Formula  Symmetry  Case  Method  Remark  Result
B33 PdZr  -  structure optimized with r2SCAN, axes chosen so that b > c > a  LAK + Boltzmann transport with a constant mean free path  not checked against measurements; the lattice has imaginary phonons at 295 K in one or more functionals  orbital MR (B ⊥ I, Bλ = 100 T nm, three-axis average) 1.1 %; orbital MR (B ⊥ I, Bλ = 1000 T nm, three-axis average) 33 %; relative resistivity change from orbital motion in a longitudinal magnetic field, averaged over three axes at Bℓ = 100 T nm 0.55 %; relative resistivity change from orbital motion in a longitudinal magnetic field, averaged over three axes at Bℓ = 1000 T nm 16 %
Co  Fm-3m, no. 225  oxygen at an interstitial site, ferromagnetic, p(O2) = 1 bar, assuming no compound formation  PBEsol on rescaled RPBE geometries  the same calculation in RPBE missed its lab check on heats of solution  log10 of the oxygen solubility (atoms per host atom) at 800 °C -2.6
perovskite-type AgTaO3  -  R-3c, stress-free  r²SCAN+rVV10  not checked against measurements  effective coordination number (ECN) of tantalum 6; largest Ta displacement magnitude u_max from ideal positions 0.00 Å; largest O displacement magnitude u_max from ideal positions 0.34 Å
the reaction AlH(N(CH3)3)* → AlH* + N(CH3)3* on Pt(111)  -  -  RPBE//rev-vdW-DF2  a pose with a barely broken bond is lower  activation energy (E_a) relative to the adsorbed reactant state 0.58 eV
Si-N bond-breaking reaction in wet etching of silicon nitride by aqueous HF plus H3O⁺ (cluster model Si(NH2)(OH)2-NHSiH3)  -  with 3 extra water molecules treated explicitly, 1 mol L⁻¹ preassembled etchant, via an associative pathway  PBE0-D3(BJ)/SMD//B3LYP-D4  this method missed its lab check; probably overstates the barrier, as another protonated group would leave first; rough, as its top isn't a saddle; ωB97M-V's Si-N barriers are far below those from measured etch rates  Gibbs energy of activation at 25 °C taken as the largest increase from the reactants or any preceding minimum 19.7 kJ/mol; per-bond log10 TST rate (rate in s⁻¹) for 1 M preassociated etchant at T = 25 °C 9.3
gaseous Pd(acac)⁻  -  singlet, anion of: (acetylacetonato)palladium  ωB97X-D3(BJ)  -  r(Pd-O) (center to ligand) 2.371 Å; ∠O–Pd–O 85 °
rock-salt MgO with 1 Be for Mg in 16 formula units  -  (111) film at 0% biaxial strain, space group R3m, pseudocubic axes a ≤ b ≤ c, single domain at 0 K and fixed strain  LDA  the same calculation in r2SCAN+rVV10 missed its lab check; r2SCAN+rVV10 misses the rise in permittivity seen in real (Be,Mg)O films  smallest eigenvalue of the static dielectric tensor 9.68; median eigenvalue of the static permittivity tensor ε_s 9.69; static dielectric constant ε_s (largest principal component) 10.5
W  Im-3m, no. 229  substitutional lanthanum  r²SCAN + defect scattering theory  spin-orbit coupling would change it  dilute-limit defect resistivity per at.% 7.66 μΩ cm per at.%